1. regular-density glassy SiO₂ (structure created by bond switching), one Xe atom, at one cell's bottleneck, in a ring of 10 Si and 10 O atoms, centred 2.56 Å from the nearest atom of the undisturbed glass, closest contact Xe to O 2.92 Å: rev-vdW-DF2 on r2SCAN+rVV10 geometries (remark: not checked against measurements; the glass is a bond-switching model) energy barrier for permeation from the gas phase to the highest saddle point on the most favourable path through the glass 1.35 eV, migration energy Em (deepest site to the peak of the lowest-barrier path across the glass) 1.56 eV
2. monoclinic HfO₂ (P2₁/c), strontium-vacancy pair (SrHf–VO), on O bonded to 3 Hf at 2.08 Å on average, magnetization 0 μB per cell at charge +2 and 1 μB per cell at charge +1, not the lowest-energy form at charge +1: DD-r2SCAN (remark: one charge is never the lowest (negative U)) generalized coordinate change ΔQ, charge states +2/+1 3.57 amu^½ Å, peak atomic displacement for the +2/+1 charge-state pair 0.30 Å